Computed values

According to DFT-PBEsol, silver bismuth ditelluride (AgBiTe2) (R-3m) (initial space group P-3m1) has a calculated density of 8.483 g/cm^3, a nearest-neighbor distance averaged over all atoms of 2.992 Å, a lattice constant a of 4.357 Å, a c-axis lattice parameter of 20.44 Å and a shortest Bi nearest-neighbor distance of 3.138 Å. As measured, AgBiTe2 (phase not stated) has a density of 8.14 g/cm³ (X-ray density).